A (10-10) film of Al (about 7 Å thick, with Ru for the outermost Al) was studied in DFT-PBE, where its E_vac − EF equals 4.36 eV. A sheet of MoReS2Te2 (space group Cm) (2 layers) was studied in optB86b-vdW (remark: doubtful), where its E_vac − EF equals 3.89 eV. Within DFT-r2SCAN, NaLiAg2Cl4 (space group Pmm2) is found to have a direction-averaged optical dielectric constant of 3.475 and an orientationally averaged refractive index in the long-wavelength limit of 1.864. SnSiGe2O8 (space group #3) was studied in PBE+D3, where its mixing enthalpy with respect to P2 SnGe3O8 and P2 SnSi3O8 equals -6.388 meV atom⁻¹. Ge2STe (space group #8) was studied in HSE06@PBE, where its theoretical Eg (direct) equals 0.763 eV. Within DFT-PBEsol, the (0001) gallium(III) selenide surface (space group #178) (thickness t = 9.6 Å) is found to have an E_vac − E_VBM of 5.82 eV. the (010) Nb2AsP surface (space group #44) (thickness t = 5.2 Å) was studied in PET-MAD-S 1.6 (machine-learned potential), where its surface energy equals 2.58 J/m^2. Within MACE-MPA-0+D3(BJ) (machine-learned potential), ScVAs2Br2 (space group #6) is found to have a formation energy per atom of -0.80 eV per atom.